{"formula": "amorphous ZrO2 on an amorphous Al2O3 substrate", "case": "O atom (bonded to 3 Zr at 2.05 to 2.11 Å; 2.3 Å from the defect's centre; 1.6 Å into the amorphous ZrO2 from the interface) at an O vacancy (charge -1; spin moment 1 μB; 1.9 Å into the amorphous ZrO2 from the interface) in a stack", "xc": "HSE06", "remark": "one small model of the interface", "intrinsic-atomic-orbital (IAO) charge of O (ground state) [e]": -0.76}